Computed values

At the rev-vdW-DF2 level, a parallel bilayer of GaSe sliding from AbbA BccB to AbbA CaaC stacking (under a vertical pressure of 8 GPa, sites lettered from the bottom, anions in capitals) (remark: not checked against measurements; sensitive to the choice of valence shells) shows a sliding barrier ΔE of 85.06 meV per unit cell, an interlayer slip barrier per unit interface area of 6.864 meV/Å^2 and an ideal interlayer shear strength of 1571 MPa.
According to r2SCAN+rVV10, monolayer MgCl2 sliding on monolayer SnS2 from the antiparallel AbC AcB to the antiparallel AbC BaC configuration (sites lettered from the bottom, anions in capitals, strained to a common lattice) (remark: not checked against measurements) has a sliding barrier per cell (AbC AcB start) of 11.30 meV per unit cell, a sliding barrier normalized by interface area, out of AbC AcB stacking of 0.985 meV/Å^2, a sliding barrier per cell (AbC BaC start) of 11.10 meV per unit cell and a maximum lateral shear stress between the layers, starting from AbC AcB stacking of 235 MPa.
According to r2SCAN+rVV10, bilayer In2S3 in the α-In2Se3 structure, fourfold sides facing inward, on the sliding path from AcBbA BcCaB to AcBbA CaAbC stacking (at -4% biaxial strain, sites lettered from the bottom, anions in capitals) (remark: not checked against measurements; a layer's own planes slip at some shifts, so it may keep its form only by symmetry; a change to the β form may be easier than sliding) has a sliding barrier ΔE of 15.07 meV per unit cell and an interlayer slip barrier per unit interface area of 1.262 meV/Å^2.
At the rev-vdW-DF2 level, a parallel bilayer of WSi2N4 sliding from AbBcBbA BcCaCcB to AbBcBbA CaAbAaC stacking (under a vertical pressure of 1 GPa, sites lettered from the bottom, anions in capitals) (remark: not checked against measurements; this method probably binds layers somewhat too strongly) shows a sliding barrier ΔE of 15.29 meV per unit cell and an interlayer slip barrier per unit interface area of 2.086 meV/Å^2.